DFT (LDA) gives a Cd_Al center (next to 6 Ni) in Al6CuNi2Pt (P3m1) (1 in 18) (remark: doubtful: it includes the strain energy of another functional's geometry) a substitution energy E_sub of 1.44 eV.
DFT (PBEsol) gives a vanadium dopant on a Mo site (site 1 of 2) in MoN (P6_3/mmc) (1 in 16) a substitution energy E_sub of -1.83 eV.
revPBE+D3(BJ) predicts that Ga substituting for Zn in ilmenite-type ZnGeO3 (R-3) (1 in 8) (remark: doubtful: it includes the strain energy of another functional's geometry) has a substitution energy E_sub of 0.62 eV.
DFT (PBE) predicts that a Ga_Zn center in ordered Mg0.75Zn0.25O (C2/m) (1 in 4) has a substitution energy E_sub of 1.48 eV.
DFT (PBEsol) gives Sb substituting for Te in ZnTe (F-43m) (1 in 16) (remark: doubtful) a substitution energy E_sub of 1.42 eV.
rSCAN gives a Cd_Al center (6-fold site) in δ-Al3Pd2 (P-3m1) (1 in 18) (remark: doubtful: it includes the strain energy of another functional's geometry) a substitution energy E_sub of 1.34 eV.
PET-MAD-S 1.6 (machine-learned potential) predicts that an As_S center (site 2 of 3) in PtS3SeTa (P3m1) (1 in 12) (remark: doubtful: it includes the strain energy of another functional's geometry) has a substitution energy E_sub of 0.82 eV.
DFT (PBEsol) gives Mg substituting for Al in wurtzite AlP (P63mc) (1 in 18) a substitution energy E_sub of 1.22 eV.
DFT (LDA) gives a Ge_Ga center (site 2 of 2) in ordered Ga0.75Al0.25As (P-42m) (under -1.2% of biaxial strain in the (001) plane, 1 in 12) a substitution energy E_sub of 1.44 eV.
vdW-DF predicts that a Te_Se center in NbS2Se2W (P-6m2) (1 in 8) (remark: doubtful: it includes the strain energy of another functional's geometry) has a substitution energy E_sub of 0.88 eV.
WC gives a Ca_Ba center in BaPbSSe (R3m) (1 in 7) (remark: doubtful: it includes the strain energy of another functional's geometry) a substitution energy E_sub of 0.03 eV.
SevenNet-l3i5+D3(BJ) (machine-learned potential) predicts that an As_S center (site 2 of 3) in HfS3SeSn (P3m1) (1 in 12) has a substitution energy E_sub of 2.40 eV.